First-principles data

| Crystal | Space group | Case | lab value | Functional | Remark | Calculated band gap [eV] |
|---|---|---|---|---|---|---|
| AlGaLaPd | R3m, no. 160 | - | - | HSE | - | 0.00 |
| RbScTe2 | P63/mmc, no. 194 | - | - | DD-PBE0 | - | 1.57 |
| Hg3Zn2STe4 | Cm | - | - | GW (G0W0 from r2SCAN) | - | 0.59 |
| Hf2OSi | P63/mmc, no. 194 | +1.5% biaxial strain in the (0001) plane | - | HSE | - | 0.00 |
| CdHg2Zn2Se5 | I-4m2 | +2% biaxial strain in the (001) plane | - | WC | - | 0.00 |
| CdPbSeTe | P3m1, no. 156 | - | - | optB88-vdW | - | 0.00 |
| AsCuGeS | R3m, no. 160 | - | - | r²SCAN | - | 0.00 |
| AsFO | Pna21, no. 33 | +1% uniaxial strain along [001] | - | HSE06+D3(BJ) | - | 5.43 |
| Be4CN8Si3 | C2, no. 5 | - | - | B3LYP | - | 5.49 |
| NOP | Cc, no. 9 | +3% biaxial strain in the (001) plane | - | HSE | - | 6.58 |
| Na3LiSr2O4 | Cm | - | - | GGA-PBEsol | - | 2.81 |
| BrCs2IORb2 | I4mm, no. 107 | - | - | evGW0@PBEsol | - | 2.83 |
| GeHf3O8 | C2/m, no. 12 | on the lattice of Ti3GeO8 | - | DD-r2SCANH | doubtful: the cells may differ in a second way, such as a distortion that only some of them made, so their differences needn't come from the stated change | 5.84 |
| Pd3V | Pm-3m, no. 221 | +1.6% biaxial strain in the (111) plane | - | PBEsol+DMFT | not the ground state | 0.00 |
| NbO4Sb | Cmc21, no. 36 | +1.6% biaxial strain in the (001) plane | unstrained NbO4Sb (Pna21): band gap = 3.1 eV (powder) | HSEsol | - | 3.24 |
| RhRu3Sn8 | P422, no. 89 | +1% biaxial strain in the (100) plane | - | r²SCAN | - | 0.00 |